{"formula": "a-SiO2 with 2.1 OSiMe3/nm² and 2.1 OH/nm²", "case": "etch step (*O)3Si(OSi(CH3)3) + HF(g) + HF(g) → (*O)2SiF(OSi(CH3)3) + *OH + HF(g) (HF breaking the Si-O back bond, with a second HF as the proton's relay), reaction site: Si, initial bonds to O: 1.60, 1.60, 1.66 and 1.66 Å, bond broken: 1.66 Å, cell area: 1.45 nm²", "xc": "transition-state theory on HSE06-D3(BJ)//r²SCAN+rVV10 with a ωB97M-V cluster correction", "remark": "r2SCAN+rVV10 missed its lab check on barriers; one patch of a glass that a learned potential made; one site of one small amorphous model; the reference surface relaxed to a lower form", "log10 of the forward rate constant (s⁻¹) at 25 °C, starting from the adsorbed reactant": -4.5, "log10 of the forward rate constant (s⁻¹) at 250 °C, starting from the adsorbed reactant": 2.1, "log10 of the forward rate constant (s⁻¹) at 600 °C, starting from the adsorbed reactant": 5.6}